[PBEsol ΔSCF on r2SCAN+rVV10 geometries] (101) face of alpha-cristobalite SiO₂ carrying 4.9 hydroxyls per square nanometre as single silanols, Mo atom (in C10H26MoN3O; bonded to 3 N and O, and to O of the surface) of the adsorbed product of the step O-Mo(NtBu)2(NMe2)* + H2O → O-Mo(NtBu)(NHtBu)(NMe2)(OH)* (earlier: Mo(NtBu)2(NMe2)2 binds at O-H and loses NMe2 as HNMe2), adsorbate coverage of 0.61 per nm² (remark: its lab check passed, but had no case like this; its calibration, in a metal, may not carry over; the product may have lower forms; functionals disagree widely; less sure for a transition metal in a compound): core-level Mo 3d5/2 binding energy (from the vacuum level of the adsorbate-free surface, calibrated to one measured line) = 236.46 eV
[r2SCAN ΔSCF on r2SCAN+rVV10 geometries] bare Mo(110), surface Mo atom (bonded to H and 10 Mo; level with the adsorbate-free surface's top heavy atom; one of 2 alike) beside the adsorbed product of the step B2H6 → H* + B2H5* (B2H6 dissociates at its B-H bond), coverage 0.89 per nm² (remark: its lab check passed, but had no case like this; the product may have lower forms): core-level Mo 3d5/2 binding energy (from the Fermi level, calibrated to one measured line) = 227.74 eV, core-level Mo 3d5/2 binding-energy shift (relative to the substrate's own line) = -0.16 eV, initial-state part of the Mo 3d5/2 shift (relative to the substrate's own line) = -0.03 eV, final-state (screening) part of the Mo 3d5/2 shift (relative to the substrate's own line) = -0.13 eV